Compound, System, Theory, Remark, Energy relative to the polar o-phase (Pca2_1) [meV per formula unit]
Ge-doped monoclinic Hf0.5Zr0.5O2 (P21/c) with 3.12% of cation sites substituted, "fully relaxed, single Zr16Hf15GeO64 SQS", r2SCAN meta-GGA, not checked against measurements, -51.8
tetragonal P42/nmc phase of Hf0.5Zr0.5O2 with Sn on 6.25% of the cation sublattice and charge-uncompensated vacancies on 3.12% of the O sublattice, "fully relaxed, single Hf15Zr15Sn2O62 SQS", r2SCAN+rVV10, this method missed its lab check, 29.1
"Ca-doped m-ZrO2 (space group P21/c), 3.12 cat.% Ca, with 1.56% compensating and 1.56% uncompensated vacancies on the O sites", "fully relaxed, single Zr31CaO62 SQS", DFT (PBEsol), not checked against measurements, -40.1
"HfO2 in the tetragonal P42/nmc structure with Be replacing 6.25% of the cations, charge-balanced by vacancies on 3.12% of the O sites", "fully relaxed, single Hf30Be2O62 SQS", r2SCAN+rVV10, "this method missed its lab check; the tetragonal cell is distorted, and is tetragonal only on average", -17.2